DFT results

HSE06-D3(BJ)//r2SCAN+rVV10 run on OH-terminated α-cristobalite SiO2(101) with 4.9 OH nm⁻² as single silanols, reaction Al-O-H* + LaCp3 → Al-O-La(C5H5)2* + CpH (next cycle's ligand exchange; following O-H* + AlMe3 → O-AlMe2* + CH4 and then O-AlMe2* + H2O → O-AlMe(OH)* + CH4 and then O-AlMe(OH)* + H2O → O-Al(OH)2* + CH4; the grafted Al is bonded to one O and one OH of the surface), 1.63 nm² supercell (remark: the reference surface relaxed to a lower form; the starting fragment isn't quite the equation's) finished: vacuum-referenced LUMO level of the slab after the step and desorption of any gaseous product = -1.67 eV